Within PBEsol on rescaled r2SCAN geometries, a free-standing 3.95 nm thick (110) film of cubic iridium (Ir) (space group Fm3̄m) (conduction along [11̄0] at 300 K, 29 atomic planes thick) (remark: not checked against measurements; a lower magnetic state may have been missed) is found to have a Sharvin conductance per unit width of 80.3 G₀/nm, a ballistic conductance per unit area of 1.58 ×10¹⁵ S/m², a Sharvin conductance per unit area relative to the bulk value of 0.775 and a relative conductivity σ/σ_bulk (constant-τ approximation, same τ for both) of 0.637.
Within RPBE on rescaled r2SCAN geometries, a free-standing 1.18 nm thick (110) film of orthorhombic hafnium disilicide (HfSi₂) (space group Cmcm) (atomic layers: 20, termination: Si on both faces, as-cut spacing to next Si layer: 0.38 Å, temperature: 300 K, transport direction: [11̄0]) (remark: not checked against measurements) is found to have a Sharvin conductance per unit width of 3.16 G₀/nm, a ballistic conductance per unit area of 0.205 ×10¹⁵ S/m², a Sharvin conductance per unit area relative to the bulk value of 0.818 and a relative conductivity σ/σ_bulk (constant-τ approximation, same τ for both) of 0.529.
A free-standing 3.02 nm thick (0001) film of hexagonal molybdenum phosphide (MoP) (space group P6̄m2) (19-atomic-layer slab, Mo termination on both surfaces, ordered O overlayer adsorbed on the upper one at a coverage of 5.5 atoms/nm², 300 K, current ∥ [112̄0]) was studied in RPBE on rescaled r2SCAN geometries (remark: not checked against measurements), where its Sharvin conductance per unit width equals 21.3 G₀/nm, its ballistic conductance per unit area equals 0.543 ×10¹⁵ S/m², its Sharvin conductance per unit area relative to the bulk value equals 0.899, its relative conductivity σ/σ_bulk (constant-τ approximation, same τ for both) equals 0.625 and its ballistic conductance normalised by that of the bare film for the same transport direction equals 0.914.
A free-standing 1.61 nm thick (10-10) film of hexagonal tantalum disilicide (TaSi₂) (space group P6₂22) (atomic layers: 23, termination: Si on both faces, as-cut spacing to next Si layer: 0.66 Å, temperature: 300 K, transport direction: [12̄10]) was studied in r²SCAN (remark: not checked against measurements), where its conductance per unit width in the ballistic limit (Fermi energy shifted by -0.2 eV) equals 4.43 G₀/nm, its conductance per unit width in the ballistic limit (Fermi energy shifted by -0.1 eV) equals 4.55 G₀/nm, its conductance per unit width in the ballistic limit (Fermi energy shifted by +0.1 eV) equals 5.04 G₀/nm and its conductance per unit width in the ballistic limit (Fermi energy shifted by +0.2 eV) equals 4.08 G₀/nm.